First-principles data

* H3PO4 attack on the Si-O bond of Si(OH)2-O in the Si(OH)2O(SiH2O)3 ring, a cluster model of SiO2, in water with H3O⁺ present, associative reaction path, 1 M etchant as a preformed complex, 3 added explicit waters: PBE0-D3(BJ)/SMD//B3LYP-D4 (remark: this method missed its lab check) Gibbs energy of the reactant complex relative to the separated reactants (25 °C) 25.0 kJ/mol, Gibbs energy of the first transition state relative to the separated reactants (Si-O forms and H transfer, 25 °C) 68.8 kJ/mol, Gibbs energy of the first intermediate relative to the separated reactants (adduct, 25 °C) 52.7 kJ/mol, Gibbs energy of the second intermediate relative to the separated reactants (adduct, 25 °C) 60.0 kJ/mol, Gibbs energy of the third transition state relative to the separated reactants (Si-O breaks and 2 H transfers, 25 °C) 68.7 kJ/mol, Gibbs energy of the product complex relative to the separated reactants (25 °C) 30.5 kJ/mol